First-principles data

| Compound | Symmetry | System | Theory | Result |
|---|---|---|---|---|
| trigonal W<sub>3</sub>Mo<sub>5</sub>N<sub>8</sub> | #164 | at 6 gigapascals | PW91 | density of states within about 0.4 eV of the Fermi level 0.384 states/eV per atom |
| IrPd7Ge2Si6 | Pm | - | DFT (PBE) | density of states within about 0.4 eV of the Fermi level 0.270 states/eV per atom |
| Ti2SSeTe2 | No. 156 | - | PBE+D3(BJ) | density of states within about 0.4 eV of the Fermi level 0.456 states/eV per atom |
| Co3Pd2Si10 | C2/m | - | DFT (PBEsol) | density of states within about 0.4 eV of the Fermi level 0.228 states/eV per atom |
| CuV2S4 | Fd-3m | at 6 GPa | DFT (PBEsol) | density of states within about 0.4 eV of the Fermi level 0.738 states/eV per atom; largest spin moment on one atom 0.000 μB |
| TaTiAl10 | P312 | - | DFT (PBEsol) | density of states within about 0.4 eV of the Fermi level 0.598 states/eV per atom |
| tetragonal MnFeNi<sub>2</sub> | #123 | - | RPBE | density of states within about 0.4 eV of the Fermi level 0.961 states/eV per atom; largest spin moment on one atom 3.189 μB |
| orthorhombic PtFeNi<sub>6</sub> | #65 | - | DFT (PBEsol) | density of states within about 0.4 eV of the Fermi level 1.181 states/eV per atom; spin polarisation near the Fermi level -50.62 %; largest spin moment on one atom 2.819 μB |